gaseous Fe(OH)2⁻, quartet, anion of: dihydroxoiron by ωB97X-D3(BJ) -> zero-point energy 0.647 eV, lowest harmonic vibrational frequency 112 cm-1, highest normal-mode frequency (harmonic) 3874 cm-1
cubic wolfram (No. 229), solute Mo atoms by RPBE on r²SCAN geometries (remark: the same calculation in r2SCAN missed its lab check on differences between solutes) -> equilibrium Ea for diffusion via vacancies, from the ground-state site 4.88 eV
gas-phase dissociative ionization e⁻ + CuH(hfac) → Cu(hfac)⁺ + H + 2 e⁻, hfac: hexafluoroacetylacetonato by B2GP-PLYP-D3(BJ)//ωB97X-D3(BJ) (remark: not checked against measurements) -> thermochemical threshold at 0 K 10.64 eV
Ti-decorated Σ5 (310)[001] symmetric tilt GB in face-centred cubic Al, substituted for Al, areal solute concentration 0.99 atoms/nm² by r²SCAN + Landauer transport (remark: this method missed its lab check on pure metals' clean boundaries; the solute hardly binds there; the solute's site lies off the boundary plane; may not be converged) -> ΔγGB (specific resistance change from the clean GB) 0.122 fΩ m², resistance–area product (RA) 0.468 fΩ m², mean electron reflection probability 40.2 %, conductance per area from the Landauer formula 0.8588 ×10¹⁵ S/m²
monoclinic hafnium(IV) oxide, nitrogen interstitial defect, charge -1, on the O site with 3 Hf at 2.04 to 2.14 Å, atom: N with 1 O at 1.51 Å and 3 Hf at 2.09 to 2.15 Å, part of the defect by HSE06 ΔSCF on r²SCAN geometries (remark: such values missed their lab check) -> ΔEB(N 1s) relative to N_O (q = -1) 2.06 eV
InGaZnO₄ in a low-density amorphous state at 5.53 g/cm³, O vacancy holding one H (charge 0; as H on metal; the missing O was bonded to 3 In and 1 Zn; nearest metals In at 1.8 Å, Zn at 2.2 Å, In at 2.5 Å, In at 2.7 Å and In at 2.8 Å) by HSE06 on r²SCAN geometries (remark: not checked against measurements; a learned potential made the glass; it may ionize in a larger cell; this form is never the stable one in HSE06) -> standard deviation σ of the entire In, Ga and H hyperfine pattern in ESR 282.9 mT, rms width of the whole ESR spectrum from In, Ga and H hyperfine coupling with the dominant nucleus omitted 15.9 mT, normalized participation ratio of the spin density (~170-atom cell) 0.040
gas-phase dissociative ionization e⁻ + IrCp(C2Me2)(CO) → IrCp(CO) + MeC≡CMe⁺ + 2 e⁻, C2Me2: 2-butyne by B2GP-PLYP-D3(BJ)//ωB97X-D3(BJ) (remark: not checked against measurements; a ground state's spin is unsure) -> thermochemical threshold at 0 K 12.17 eV
amorphous In-Ga-Zn-O (In:Ga:Zn = 1:2:1), Ga atom (neighbours O at 1.84, 1.85 and 1.92 Å; H at 1.58 Å; nearest metal Zn at 3.00 Å; 1.58 Å from the defect) at interstitial H (charge -1; as H on metal; nearest metals Ga at 1.6 Å, Zn at 2.1 Å, Ga at 2.7 Å, Ga at 3.1 Å and Ga at 3.2 Å) by LAK ΔSCF on r²SCAN geometries (remark: not checked against measurements; a learned potential made the glass; usually not the lowest form at this charge; includes a lasting rearrangement of the glass; without the cell's charged background, about 0.2 eV higher per unit of positive charge) -> EB(Ga 2p) − ⟨EB(Ga 2p, defect-free film)⟩ -0.61 eV
the reactant complex of the gas-phase reaction MoO2Br2 + Si(OH)2(OSiH3)2 → MoO2(OSi(OH)(OSiH3)2)Br + HBr, singlet; second reactant: a molecular model of a geminal silanol; surface modeled: silica by PW6B95-D3(BJ)//ωB97X-D3(BJ) (remark: not checked against measurements) -> 298 K enthalpy referenced to the isolated reactants -45.1 kJ mol⁻¹
clean (111) surface of rhodium, O atom (bonded to H and C) of intact adsorbed acetic acid, adsorbed at a surface density of 1.01 × 10¹⁴ per cm² by r²SCAN on r²SCAN+rVV10 geometries -> ground-state QTAIM charge of O -1.23 e, Q_Bader of O (final state, incl. core-hole charge) -0.78 e, core-hole-induced increase in the adsorbate's Bader electron count (overestimates CT) 0.59
ion-pair production in the gas phase (e + BO(OH) → OH⁺ + BO⁻ + e) by CCSD(T)//ωB97X-D3(BJ) (remark: not checked against measurements) -> thermochemical threshold at 0 K 16.45 eV
InGaZnO4 (R3m) with Zr on 11.1% of the Zn sites (1.4×10²¹ cm⁻³), crystal with Ga and Zn in separate layers, periodic array of neutral dopants, at the undoped r2SCAN lattice, no spin-orbit coupling by HSE06 on r²SCAN geometries (remark: this method missed its lab check) -> computed host band gap change from the same number of free electrons alone (jellium countercharge, no dopant atoms) -0.200 eV, optical band gap widening (undoped host, same electron concentration, jellium background) 1.808 eV, electron optical effective mass (undoped host, same electron concentration, jellium background) 0.593 m0, unscreened ħω_p (undoped host, same electron count, jellium background) 2.52 eV
contact between (111)-oriented fcc Cu and (110)-oriented CsCl-type NiAl, written bottom/top, 20:9 surface unit cells matched, mismatch strain up to 2%, each crystal twisted by 14° from the previous one (close-packed rows) by PBEsol + Landauer transport (remark: the same calculation in r2SCAN missed its lab check on sharp joins of pure metals; an idealized interface) -> resistance–area product (RA) 0.358 fΩ m², ⟨R⟩ for electrons impinging from the bottom Cu lead 30.9 %, mean backscattering probability for electrons from the upper NiAl 24.3 %, conductance per area from the Landauer formula 0.7720 ×10¹⁵ S/m²
alpha-Al2O3 (R-3c), interstitial Fe by HSE06 (remark: a lower state may be missing; less sure for a partly filled d or f shell; a charge may not be stable; the carriers may be the host's own; the host's gap may be too narrow; this method missed its lab check) -> (4+/3+) CTL above the VBM 0.16 eV, (4+/3+) CTL below the CBM 7.95 eV
8-formula-unit CaTiO₃ perovskite supercell with 1 Mg substituted for Ti and 2 La for Ca, stress-free P1 cell, most stable ordering found, pseudocubic frame with a ≤ b ≤ c by PBEsol on r²SCAN+rVV10 geometries (remark: this method missed its lab check) -> a-axis high-frequency permittivity ε∞ 5.86, high-frequency dielectric constant along b 5.79, ε∞ along c 5.79
amorphous In-Ga-Zn-O (In:Ga:Zn = 5:1:6), O atom (bonded to 1 In and 3 Zn; 2.90 Å from the defect) at an O vacancy (charge +2; the missing O was bonded to 2 In and 2 Zn; nearest metals Zn at 2.3 Å, In at 2.4 Å, Zn at 2.5 Å, In at 2.6 Å and Zn at 3.0 Å) by LAK on r²SCAN geometries (remark: such values missed their lab check; a learned potential made the glass) -> nuclear quadrupole coupling constant C_Q of ¹⁷O 1.66 MHz
H interstitial at the SiO₂/Si₀.₇₅Ge₀.₂₅(001) interface (Si₀.₇₅Ge₀.₂₅ strained to Si), 5.4 Å from interface 1 in a-SiO₂, bonded to 1 O for q = +1 and to 1 Si for q = -1 by HSE06 (remark: one site in one model) -> net spin moment, q = +1 0.00 μB, closest-neighbor bond length of the H atom, to O, charge state +1 0.972 Å, IAO-based partial atomic charge on H at total charge +1 0.45 e
oxygen-deficient antipolar Pbca Hf₀.₅Zr₀.₅O₂ with cation fractions of 12.5% Y and 6.25% Ti compensated by vacancies at 3.12% of the oxygen positions, zero pressure, one Hf₁₃Zr₁₃Y₄Ti₂O₆₂ SQS by r²SCAN+rVV10 (remark: not checked against measurements) -> pseudocubic short-axis length 5.049 Å, intermediate pseudocubic lattice parameter 5.111 Å, longest pseudocubic axis 5.243 Å
the aqueous equilibrium [ZnF3(H2O)2]⁻ ⇌ [ZnF3(OH)]²⁻ + H2O + H⁺ by ωB97M-V/C-PCM//B3LYP-D4 with no outer waters and a literature proton hydration energy (remark: the same calculation in ωB97M-V/SMD missed its lab check) -> pKa (25 °C) 11.4
Co guest atoms at the symmetric (112̄4)[11̄00] tilt boundary of hcp Ru, with 1.55 solute atoms per square nanometre by r2SCAN (remark: this method missed its lab check) -> E_seg at the most stable site (reference: most stable site in bulk Ru, negative = bound) -0.41 eV
β-Si₃N₄(0001) surface with OH and NH densities of 6.0 and 6.0 nm⁻², respectively, reaction N-H* + RuO4 → N-RuO3(OH)*, 1.50 nm² supercell, gas pressure 10 Pa by transition-state theory on optB88-vdW//r²SCAN+rVV10 (remark: r2SCAN+rVV10 missed its lab check on sticking probabilities; a lower path may exist; the slab has a lower form; with estimated vibrations) -> lg(k/s⁻¹) for the reaction starting from the adsorbed state, 250 °C -7.9
δ-AuSn (P63/mmc) by r2SCAN (remark: not checked against measurements) -> Au s-state weight in the summed PDOS at EF 5 %, Au p contribution to the projected density of states at the Fermi level 5 %, Au-d fraction of the projected DOS at the Fermi energy 14 %, Sn s-state weight in the summed PDOS at EF 13 %, Sn p contribution to the projected density of states at the Fermi level 62 %
gas-phase reaction TaF₂Cl₃⁻ → TaF₂Cl₂ + Cl⁻ by ωB97M-V//ωB97X-D3(BJ) (remark: not checked against measurements) -> reaction energy for dissociation at 0 K 2.79 eV
bare anatase TiO2(101), ordered monolayer of the amine C10H6F17N (R-NH2 → RNH2*, R = 1H,1H,2H,2H-perfluorodecyl), 3.45 molecules per nm², 2 per cell by BEEF-vdW on rev-vdW-DF2 geometries (remark: this kind of calculation missed its lab check; such changes were mostly too negative) -> work function change upon coating (vacuum level shift, no band bending) -0.94 eV
otherwise clean Si(001)-2×1 at ε∥ = −3.0%, reaction H* + H* → H2(g) (recombinative desorption) at the two atoms of one dimer (Si-H and Si-H), 2.22 nm² supercell by r²SCAN+rVV10 (remark: this method missed its lab check on barriers) -> activation energy Ea 2.45 eV, Eb,rev referenced to the adsorbed products 0.50 eV
t-zirconium(IV) oxide, zirconium-site silver by r2SCAN (remark: the spin is unsure) -> number of unpaired electrons per defect of charge +1 0.0, number of unpaired electrons per defect of charge 0 1, number of unpaired electrons per defect of charge -2 1, number of unpaired electrons per defect of charge -3 0.0, local magnetic moment on the Ag atom in charge state 0, within its PAW sphere 0.28 μB, local magnetic moment on the Ag atom in charge state -2, within its PAW sphere 0.47 μB
the gas-phase dissociative ionization e⁻ + AcOH → OAc⁺ (rearranged) + H + 2 e⁻, parent molecule: acetic acid by PBE0-D3(BJ)//ωB97X-D3(BJ) -> thermochemical threshold at 0 K 12.30 eV
CuI adsorbate on the aluminum-terminated (001) face of θ-CuAl₂ by RPBE//rev-vdW-DF2 (remark: the same calculation in rev-vdW-DF2 missed its lab check on binding energies) -> harmonic-oscillator adsorption free energy at 10 Pa, 200 °C -1.34 eV, harmonic-oscillator adsorption free energy at 10 Pa, 300 °C -1.10 eV, harmonic-oscillator adsorption free energy at 10 Pa, 400 °C -0.86 eV
β-gallium sesquioxide, carbon interstitial defect, charge +3, spin 1/2, about Cs symmetry, nucleus: Ga with 6 O at 1.91 to 2.11 Å, 4.84 Å from the atom with the most spin, mean of 2 alike by PBEsol on HSE06 geometries (remark: this charge is never the stable one; the isotropic part lacks core polarization) -> ⁶⁹Ga isotropic hyperfine coupling 43.9 MHz, anisotropic part (A∥ − a_iso)/2 of the ⁶⁹Ga hyperfine interaction 0.83 MHz
Co(acac)2 adsorbed on Co/Si-terminated CoSi2(110), acac: acetylacetonate by rev-vdW-DF2 -> longest Co–O bond in the adsorbed species 1.99 Å, longest C–O bond in the adsorbed species 1.45 Å
gas-phase ion-pair formation e⁻ + TeMe(NHMe) → Te(NHMe)⁺ + CH3⁻ + e⁻ by ωB97M-V//ωB97X-D3(BJ) (remark: not checked against measurements; a ground state's spin is unsure; spin-contaminated) -> thermochemical threshold at 0 K 9.85 eV
amorphous In-Ga-Zn-O (In:Ga:Zn = 10:1:1), O atom (bonded to 2 In and 1 Ga at 1.82 to 2.08 Å), quenched structure 2, no defects by LAK on r²SCAN geometries (remark: such values missed their lab check; a learned potential made the glass) -> nuclear quadrupole coupling constant C_Q of ¹⁷O 4.63 MHz